First-principles data

With HSE06, we obtain for SrLi$_2$GeS$_2$Se$_2$ (space group C2) a mean atomic volume of 23 Å³/atom.
With HSE06, we obtain for K$_4$SSe (space group C2/m) a theoretical VBM–CBM gap of 2.5 eV.
Calculations on the potassium sodium calcium fluoride K$_2$NaCaF$_6$ (space group Fm-3m) (6 GPa) with vdW-DF2 yield a lowest q = 0 optical phonon frequency ν$_{opt}$ (minus sign if imaginary) of -108.7 cm^-1.
With PET-MAD-S 1.6 (machine-learned potential), we obtain for Cs2K2BeSb2 (space group R-3m) a heat of formation of -0.5 eV atom⁻¹.